| Crystal | Symmetry | Theory | Shear modulus of elasticity [GPa] | E [GPa] |
|---|---|---|---|---|
| aluminium arsenate (AlAsO4) | P-42_1m, no. 113 | DFT-r2SCAN | 156 | 383 |
| MnCoAs | P-62m, no. 189 | DFT-r2SCAN | 62 | 162 |